First-principles data

| compound | symmetry | system | functional | remark | result |
|---|---|---|---|---|---|
| SnWMoS₆ | - | neutral sulfur vacancy (V_S) (next to 1 Mo and 2 Sn) in a sheet, calculated in a cell of 27 atoms | r²SCAN | doubtful: the moment doesn't fit the electron count, so bands are partly filled on this k-mesh | net spin magnetisation per cell 1.5 Bohr magnetons; maximum local spin moment 0.814 Bohr magnetons |
| tetragonal Fe₅Co₂Pt₂Ni | P4mm, #99 | (110) face, d_slab = 5.7 Å | HSE | - | computed energy band gap 0.0 eV |
| orthorhombic La₃Pd | Cmcm, #63 | - | r²SCAN | - | cell parameter a 3.960 angstrom; unit cell dimension b 12.42 angstrom; cell length c 10.24 angstrom; theoretical density 6.903 g/cm³; mean nearest-neighbor separation 3.028 angstrom; minimum interatomic distance 2.986 angstrom |
| tetragonal Hf₃GeO₈ | I4̄2m, #121 | gallium-on-germanium substitution (Ga_Ge), 1 of 4 replaced | r²SCAN | - | cell parameter a 4.995 angstrom; cell length c 10.42 angstrom; avg. dopant–NN distance (4 neighbors) 1.855 angstrom; relative variation of the volume per atom 0.252 % |
| monoclinic Zn₂Pt₁₉Ag₁₅ | Cm, #8 | middle one of the dopant pairs | GGA-PBEsol | doubtful: the reference from which the result counts may be unsound | pair association energy (negative favors association) -0.100 eV |
| RhGaSe₃ | - | tin-on-gallium substitution (Sn_Ga) in a sheet, 1 of 4 replaced | r2SCAN+D3(BJ) | - | substitutional energy 0.9 eV |
| rhombohedral Sr₃In₃SnGe₂H₃ | R3, #146 | - | PET-OMAD-S+D3(BJ) (machine-learned potential) | - | VRH shear modulus G 29.02 GPa; Hill Young's modulus E_H 71.85 GPa; highest phonon frequency at q = 0 for the cell used in the calculation 1095 cm⁻¹; energy relative to the composition-weighted average of SrInGeH and SrInSnH in their P3m1 forms 2.441 meV/atom; ν_VRH 0.238; polycrystalline longitudinal sound velocity 3.814 km s⁻¹ |
| monoclinic Ag₃Sn₄ | C2/m, #12 | (001) face, d_slab = 16.6 Å | r²SCAN | - | mean nearest-neighbor separation 2.840 angstrom; slab thickness d between the centres of the outermost atoms 14.67 angstrom; minimum interatomic distance 2.788 angstrom |
| Ba3Sc4O9 | R-3m | Mn substituting for Sc (site 2 of 2), 1 in 12 | HSEsol | - | computed maximum bandgap in the neighbourhood of the Fermi energy 2.955 eV; computed energy separation between the highest filled and lowest empty states 2.955 eV; net spin magnetisation per cell 4 Bohr magnetons; maximum local spin moment 3.492 Bohr magnetons |
| CaAg2GeS2Se2 | C2 | - | r²SCAN | - | computed energy band gap 0.5 eV |
| dhcp iron monohydride | P6₃/mmc, #194 | (112̄0) face, d_slab = 3.9 Å | HISS | doubtful: the cells may be in different spin or electronic states, so their differences needn't come from the stated change | magnetic moment per atom 1.5 Bohr magnetons per atom |
| wurtzite indium(III) arsenide | P6₃mc, #186 | tantalum-on-indium substitution (Ta_In), 1 of 18 replaced | OFR2 | doubtful: the moment doesn't fit the electron count, so bands are partly filled on this k-mesh | net spin magnetisation per cell 1.75 Bohr magnetons; maximum local spin moment 0.974 Bohr magnetons |